- monoclinic RuSb3O7 (space group C2, #5): r²SCAN+rVV10 (remark: the magnetic order is undecided) total magnetic moment per atom 0.09 μ_B/atom